Simulation summary

Crystal & Space group & Case & Functional & Remark & Result \\
\hline
SiC & P63mc & interstitial Ni at the Si core of the basal 90° Shockley partial, 4H polytype, Burgers vector 1/3⟨1-100⟩, line along ⟨11-20⟩, glide plane (0001), core structure: glide set, with the single-period reconstruction, one defect per 12.3 Å of line & r²SCAN & not checked against measurements & (+2/+1) transition level above the bulk valence band maximum for the defect at the dislocation core 0.76 eV; (+1/0) transition level above the bulk valence band maximum for the defect at the dislocation core 0.88 eV; (0/-1) transition level above the bulk valence band maximum for the defect at the dislocation core 1.78 eV; +1/0 charge-state transition energy in the bulk crystal, away from the dislocation, referenced to the bulk valence band edge 0.23 eV \\
AlAs & F-43m & Mn on Al's site at the Al core of the 30° Shockley partial, Burgers vector 1/6⟨112⟩, line along ⟨110⟩, glide plane (111), core structure: glide set, with its core atoms paired along the line, one defect per 16.1 Å of line & r²SCAN & not checked against measurements & +1/0 charge-state transition energy in the bulk crystal, away from the dislocation, referenced to the bulk valence band edge 0.06 eV; 0/-1 charge-state transition energy in the bulk crystal, away from the dislocation, referenced to the bulk valence band edge 0.38 eV \\
GaN & P63mc & Cu on Ga's site at the threading screw (c-type) dislocation, Burgers vector [0001], line along [0001], lowest core structure found, one defect per 10.4 Å of line & HSE06 on r2SCAN geometries & not checked against measurements & -1/-2 charge-state transition energy in the bulk crystal, away from the dislocation, referenced to the bulk valence band edge 2.94 eV \\
Si & Fd-3m & Mo on Si's site at the 90° Shockley partial, Burgers vector 1/6⟨112⟩, line along ⟨110⟩, glide plane (111), core structure: glide set, with the double-period reconstruction, one defect per 15.4 Å of line & r²SCAN & not checked against measurements & (0/-1) transition level above the bulk valence band maximum for the defect at the dislocation core 0.31 eV \\
germanium & No. 227 & substitutional N on the Ge site at the 30° Shockley partial dislocation, Burgers vector 1/6⟨112⟩, line along ⟨110⟩, glide plane (111), core structure: glide set, with its core atoms paired along the line, one defect per 16.1 Å of line & r²SCAN & not checked against measurements & +1/0 charge-state transition energy in the bulk crystal, away from the dislocation, referenced to the bulk valence band edge 0.11 eV; 0/-1 charge-state transition energy in the bulk crystal, away from the dislocation, referenced to the bulk valence band edge 0.22 eV \\